Simulation summary

| Compound | Symmetry | Case | Functional | Remark | Result | expt. |
|---|---|---|---|---|---|---|
| 4H-SnS$_2$ | - | freestanding sheet, 2 layers | DFT-LDA | - | cleavage energy E$_{cl}$ 0.17 J/m^2 | - |
| MgMnGe | P4/nmm | - | RPBE | - | magnetization M 0.70 μ_B/atom | - |
| PtSn4 | Ccce | - | r²SCAN | - | density of electronic states g(E) within roughly 0.2 eV on either side of the Fermi level 0.285 states/eV per atom | - |
| AlN(1 1 0) surface | F$\bar{4}$3m | 13.9 Å film | GGA-PBE | - | EA 2.96 eV | AlN (wurtzite, P63mc): electron affinity = 1.9 eV (298 K) |
| Ge$_5$C$_3$ | P$\bar{4}$3m | - | r²SCAN | - | longitudinal sound speed in the polycrystalline material 6.995 km/s; v$_t$ (polycrystal) 4.338 km/s; θ$_D$ from elastic constants 585.7 K | - |
| rock-salt HfN(0 0 1) surface | Fm$\bar{3}$m | 4.5 Å film | GGA-PBE | - | electron work function 2.97 eV | HfN (Fm-3m): work function = 3.7 eV |
| MoP$_4$(0 1 0) surface | C2/c | 11.1 Å film | GGA-PBEsol | - | mean nearest-neighbour (NN) spacing 2.239 Å; extent of the slab's atomic coordinates along the surface normal 9.492 Å; separation of the closest pair of atoms 2.205 Å | - |
| TaNb3N4 | C2 | - | BLYP | doubtful: it includes the strain energy of another functional's geometry | NbN–TaN mixing energy (I41md endmembers as reference) -3.007 meV atom⁻¹ | - |
| MgSn$_3$O$_4$ | Amm2 | freestanding sheet, 2 layers | HSE06@PBE | doubtful | ionization energy 5.44 eV | - |
| SnC$_3$Si$_8$ | Cm | - | r²SCAN | doubtful: it includes the strain energy of another functional's geometry | E$_f$ 0.15 eV atom⁻¹ | - |
| 4H-Ag(10$\bar{1}$0) surface | - | 10.2 Å film | GGA-PBEsol | doubtful | density of electronic states g(E) within roughly 0.2 eV on either side of the Fermi level 0.331 states/eV per atom | - |
| Ag$_2$CO$_3$ | P2$_1$/m | - | GGA-PBEsol | - | theoretical min. direct gap 1.157 eV | - |